First-principles data

## layered hexagonal Al0.75Sc0.25N alloyed with Mg and Zr (8.33% and 8.33% of the cation sublattice, respectively), flat layers imposed, stress-free, one quasi-random Al28Sc12Zr4Mg4N48 cell
r2SCAN+rVV10 results
remark: not checked against measurements
energy relative to the wurtzite-type (B4) structure: 51.2 meV per formula unit

## bare RuAl(110), ordered monolayer of the phosphonic acid C8H19O3P (R-PO(OH)2 → RPO3H* + ½ H2, R = octyl)
BEEF-vdW on rev-vdW-DF2 geometries results
remark: this kind of calculation missed its lab check; r2SCAN+rVV10's magnetism here may be an artefact
optimal packing density in terms of energy per molecule, comparing 3.19 and 3.99: 3.19 molecules/nm²

## the reaction RhF6* → RhF5* + F* on Si-terminated MnP-type RhSi(011) (axes b < a < c) precovered with 12.6 Si per nm², 1.58 nm² cell
harmonic transition-state theory on RPBE//rev-vdW-DF2 results
remark: the surface itself rearranges; the layer rearranges into a higher form than its reference, and a lower one may exist; the search may have missed a lower arrangement of the layer; no saddle was found on the path; may be too fast, as any rise to the separated fragments isn't counted; further bonds break past the saddle
log₁₀ of the surface reaction probability per collision from the gas phase at 300 °C: 0.0

## cubic Y2O3 [Ia-3, cubic], Ti interstitial (Ti_i), in the lowest form on its migration path
HSE results
remark: the supercell may bias an open shell's anisotropy; not checked against measurements
lowest of the three principal elastic dipole components, charge +2, Fermi level pinned to the VBM (positive = lattice dilation): 6.8 eV
intermediate principal component of the defect elastic dipole in charge state +2, Fermi energy at the valence-band maximum, positive for a defect that expands the host: 6.8 eV
elastic dipole tensor, max. principal value (q = +2, EF at VBM, > 0 for expansion): 11.9 eV

## initially bare Si0.5Ge0.5(100)-p(2×2) with buckled dimers after adsorption of 0.8 O per nm², removal of one surface atom as SiO(g), 1.23 nm² cell
rev-vdW-DF2//r2SCAN+rVV10 results
remark: not checked against measurements; a rebuilt layer, which a real surface needn't reach; an upper bound; one random arrangement of the alloy
energy required for removal at the least strongly held site found, any ligands being taken from the surface: 3.37 eV

## Ta2C [P-3m1], interstitial N, under 1 bar each of NH3 and H2, if no compound forms
RPBE on rescaled r2SCAN geometries results
remark: not checked against measurements; beyond the dilute limit, so only a formal value
common logarithm of the equilibrium N-to-host atom ratio in solid solution at 100 °C: 2.7
common logarithm of the equilibrium N-to-host atom ratio in solid solution at 400 °C: 1.8
common logarithm of the equilibrium N-to-host atom ratio in solid solution at 800 °C: 1.6

## Ta4N5 [I4/m], W migration by the interstitial mechanism
optB86b-vdW on r2SCAN geometries results
remark: not checked against measurements
migration energy along [001]: 5.02 eV
Em (3D), upper bound: 5.02 eV
dissolution energy of W at the rate-limiting saddle point (reference: bulk tungsten): 7.47 eV

## hydroxylated (-111) surface of monoclinic HfO2 with 2.3 terminal and 2.3 bridging OH groups per nm², I atom (bonded to H, and to Hf of the surface) of intact adsorbed HI, coverage 0.76 per nm²
r2SCAN on r2SCAN+rVV10 geometries results
remark: at best metastable, as a reacted form is lower
net Bader charge of the iodine atom in the ground state: 0.13 e
Bader charge of I with the core hole (hole charge included): 0.61 e
core-hole-induced increase in the adsorbate's Bader electron count (overestimates CT): 0.20